{"formula": "hydrogen-containing amorphous carbon (36 at.% H, cell formula C96H54)", "case": "reaction C=C + HF → C(F)-CH of one molecule with one C=C bond, at one 1.34 Å bond picked for a low transition state, with the attacked C bonded to 3 C, and the double bond's other C to 1 H and 2 C at angles of 116° and 128° to the bond, in the product", "xc": "r2SCAN+rVV10", "remark": "the glass is a bond-switching model", "distance from the attacked C to the double bond's other C [Å]": 1.54, "distance from the attacked C to the molecule's F [Å]": 1.47, "distance from the molecule's F to the transferred H [Å]": 2.11, "distance from the double bond's other C to the transferred H [Å]": 1.09}